According to DFT-HSE06, the (010) facet of monoclinic TaSiC2 in Cm, No. 8 (8.1 Å film) has an average DOS within approximately ±0.2 eV of the Fermi level of 0.259 states/eV per atom.
According to DFT-HSE06, the (100) surface of BaMgAu2Zn in I-4m2 (4.3 Å film) has an average DOS within approximately ±0.2 eV of the Fermi level of 0.352 states/eV per atom.
At the DFT-HSE06 level, the (11-20) facet of rhombohedral BeCd4SSe4 in R3m, No. 160 (8.2 Å film) shows a VBM depth below vacuum of 6.35 eV.
At the DFT-HSE06 level, the (010) facet of monoclinic CdHgZnSe3 (cadmium mercury zinc selenide) in Cm, No. 8 (8.4 Å film) shows an electron affinity χ of 4.14 eV.
At the AM05 level, Co(Pd) in trigonal Ba-La-Pd-Ga compound BaLaPd2Ga2 in P-3m1, No. 164 (1 in 8) shows an average DOS within approximately ±0.4 eV of the Fermi level of 0.814 states/eV per atom.
At the DFT-HSE06 level, the (100) facet of monoclinic LaBS3 in P2_1/m, No. 11 (10.0 Å film) shows a VBM depth below vacuum of 6.32 eV.
According to vdW-DF-cx, MgPtZn in F-43m (remark: doubtful) has an average DOS within approximately ±0.4 eV of the Fermi level of 0.336 states/eV per atom.
According to DFT-HSE06, the (10-11) facet of rhombohedral yttrium scandate (YScO3) in R-3, No. 148 (4.5 Å film) has a calculated smallest direct gap of 4.026 eV.
At the r2SCAN+rVV10 level, Na(Bi) (site 2 of 2) in monoclinic SrBi2O4 (strontium bismuth oxide) in C2/m, No. 12 (1 in 8) shows a substitutional energy of 2.76 eV.
According to rev-vdW-DF2, a two-dimensional (2D) nanosheet of monoclinic ordered WS1.5Te0.5 in P2/m, No. 10 (3 layers) (remark: doubtful) has an electron affinity χ of 3.55 eV.
At the HSE03 level, the (11-20) facet of rhombohedral ordered AlP0.4Sb0.6 in R3m, No. 160 (6.2 Å film) shows a VBM depth below vacuum of 5.38 eV.
At the DD-r2SCANH level, rhombohedral W3SeO12 in R-3, No. 148 shows a calculated Eg of 3.23 eV.
According to DFT-PBEsol, the (001) facet of monoclinic CsNaZnS2 (cesium sodium zinc sulfide) in C2/c, No. 15 (8.2 Å film) has a VBM depth below vacuum of 4.37 eV.
At the PET-OMat-S (machine-learned potential) level, the (010) facet of monoclinic Sc6BiSe3 (scandium bismuth selenide) in P2_1/m, No. 11 (7.7 Å film) shows a specific surface energy of 0.81 J/m2.
According to DFT-r2SCAN, Li4CaSb2 in R-3m has a length of lattice vector a of 4.666 Å and a lattice parameter c of 24.37 Å.
According to DFT-HSE06, vanadium replacing Ta in triclinic Sr2ZrTaO6 (strontium zirconium tantalum oxide) in P-1, No. 2 (1 in 4) (remark: doubtful: it includes the strain energy of another functional's geometry) has a substitutional energy of -2.58 eV.
At the optPBE-vdW level, the (100) surface of CeCoGe3 in I4mm (10.6 Å film) (remark: doubtful: it includes the strain energy of another functional's geometry) shows a specific surface energy of 1.06 J/m2.
At the DFT-r2SCAN level, Pb(Al) (site 2 of 3) in triclinic ordered In0.5Al1.5BAs3 in P1, No. 1 (1 in 6) shows a length of lattice vector a of 3.904 Å, a b lattice parameter of 6.677 Å, a lattice parameter c of 10.57 Å, a ⟨d⟩ from the doped site to its 4 NNs of 2.711 Å and a per-atom volume change ΔV/V0 of 2.709 %.
According to DFT-PBEsol, V(Zn)⁰ (next to 3 S and 1 Te) in rhombohedral ordered ZnS0.5Te0.5 in R3m, No. 160 (32-atom cell, from the pure elements) (remark: doubtful) has a defect formation enthalpy ΔHf of 2.17 eV.
According to DFT-r2SCAN, the (101) facet of tetragonal W-Co compound W2Co in I4/mcm, No. 140 (11.1 Å film) has an electron work function of 4.72 eV.
According to DFT (LDA), Al(Cu)⁰ in hexagonal Cu-Al compound Cu3Al in P6_3/mmc, No. 194 (24-atom cell) has an average DOS within approximately ±0.4 eV of the Fermi level of 0.294 states/eV per atom.
According to DFT-HSE06, the (010) surface of Na2PtS2 in Immm (9.9 Å film) (remark: doubtful: it includes the strain energy of another functional's geometry) has a specific surface energy of 0.52 J/m2.
According to DFT-HSE06, trigonal BaPtBiO6 (barium platinum bismuth oxide) in P312, No. 149 has an average DOS within approximately ±0.4 eV of the Fermi level of 0.572 states/eV per atom.
At the DFT-PBEsol level, the (11-20) facet of trigonal MgZn2N2 (magnesium zinc nitride) in P-3m1, No. 164 (6.6 Å film) shows an electron affinity χ of 3.77 eV.
According to DFT-HSE06, the (010) facet of monoclinic Fr2Zn2Te3 (francium zinc telluride) in C2/m, No. 12 (8.9 Å film) (remark: doubtful: the cells may differ in a second way, such as a distortion that only some of them made, so their differences needn't come from the stated change) has a VBM depth below vacuum of 4.85 eV.
At the DFT-HSE06 level, tetragonal ScZrGe (scandium zirconium germanide) in P4/nmm, No. 129 (remark: doubtful: it includes the strain energy of another functional's geometry) shows a formation energy from the elements of -0.77 eV per atom.
At the DFT-r2SCAN level, monoclinic HfZrRuSi2 (hafnium zirconium ruthenium silicide) in C2/m, No. 12 shows a volumetric mass density of 8.499 g/cc, a mean nearest-neighbor separation of 2.521 Å, a length of lattice vector a of 9.984 Å, a b lattice parameter of 3.996 Å, a lattice parameter c of 9.484 Å and a β (conventional cell) of 118.1 deg.
At the DFT-HSE06 level, a neutral H interstitial in YAlSn2 in P4/mmm (32-atom cell, from the pure elements) (remark: doubtful: it includes the strain energy of another functional's geometry) shows a defect formation enthalpy ΔHf of 0.83 eV.
At the DFT-HSE06 level, Ti(Al)⁰ (site 4 of 6) in orthorhombic Ti-Ta-Pt-Al compound Ti3TaPt2Al6 in Imm2, No. 44 (24-atom cell, from the pure elements) (remark: doubtful: it includes the strain energy of another functional's geometry) shows a defect formation enthalpy ΔHf of 1.01 eV.
According to DFT-r2SCAN, the (10-10) facet of trigonal YZr2N3 (yttrium zirconium nitride) in P-3m1, No. 164 (14.2 Å film) has a specific surface energy of 2.77 J/m2.
At the DFT-PBEsol level, the (010) facet of orthorhombic Nb5Ge (niobium germanide) in Cmmm, No. 65 (20.3 Å film) shows an electron work function of 4.89 eV.
According to HISS, the (10-10) facet of hexagonal Ca6NiAs2 (calcium nickel arsenide) in P-62m, No. 189 (20.4 Å film) has an average DOS within approximately ±0.2 eV of the Fermi level of 0.384 states/eV per atom.